crystal  space group  case  method  conduction-band effective mass [mₑ]
Ba2SrZr2HfO9  P-3m1  -  SCAN  0.51
wolframite InTaO4  P2/c  -2% biaxial strain in the (010) plane  PBEsol  1.02